HSE06 on r²SCAN geometries gives an O atom (bonded to 1 In, 1 Ga and 1 Zn; 3.61 Å from the defect) at an O vacancy (charge +2; the missing O was bonded to 2 In and 2 Zn; nearest metals Zn at 2.3 Å, Zn at 3.1 Å, In at 3.1 Å and In at 3.2 Å) in low-density non-crystalline InGaZnO₄ (mass density 5.24 g/cm³) (remark: such values missed their lab check; a learned potential made the glass) a quadrupole coupling C_Q of ¹⁷O of -5.22 MHz.